Calculated properties

When interstitial N at the coincidence interface of tetragonal WSi2(110) with Si-terminated 3C-SiC(111) (one solute atom per 0.71 nm², matched at 4:9 surface cells, rotated by 0.2°, SiC strained by -1.7% and -2.5%) is calculated with DFT-r2SCAN (remark: not checked against measurements; an idealized interface, with no sites tried inside the SiC; includes a transfer of charge that parted faces wouldn't have), the free-surface segregation energy from an interstitial site in bulk WSi2 (negative if bound) (solute on the SiC fracture surface) is -4.75 eV.